Calculations on ordered Zn0.5Cd0.5P2 (space group Pc) with r2SCAN+D4 yield a mean clamped-ion dielectric constant of 8.944 and a direction-averaged n(0) of 2.991.

With M08-SO, we obtain for ScBiO4 (space group C2/c) a theoretical bandgap energy of 5.14 eV.

With DFT (r2SCAN), we obtain for Sr2PtPd3 (space group R-3m) a c-axis resistivity–mean free path product of 16.53 10⁻¹⁶ Ω m².

With r2SCAN+SOC, we obtain for HfV3P2 (space group I4mm) (+0.75% isotropic strain within the (110) plane) an average volume per atom of 14.1 Å3/atom.

Calculations on ordered InSb0.5P0.5 (space group P-4m2) with hybrid DFT (HSE06) yield a theoretical bandgap energy of 0.36 eV.

Calculations on BeZn7S5Se3 (space group P3m1) with DFT-PBEsol yield a bulk modulus B of 75 GPa.

With WC, we obtain for β-Ga2O3 (space group C2/m) (+2% uniaxial strain along [010], other dimensions held) a theoretical Eg (direct) of 1.836 eV. In experiments on unstrained Ga2O3 (β, monoclinic, C2/m), the smallest direct gap is 4.76 eV.

With DFT-PBEsol, we obtain for NaBeSb (space group P4/nmm) a C44 of -0.66 GPa.

With DFT-PBEsol, we obtain for K2PdS2 (space group Cmc21) an average volume per atom of 24.3 Å3/atom.

Calculations on Hg2SiTe4 (space group I-42m) with HLE16 yield a CBM effective mass of 0.17 m_e.

With hybrid DFT (HSE06), we obtain for InHI (space group Immm) a theoretical bandgap energy of 1.93 eV.

Calculations on In2Al5As4Bi3 (space group R3m) (ε_[1-100] = +0.8%, uniaxial) with DFT-PBEsol yield an average volume per atom of 28.1 Å3/atom.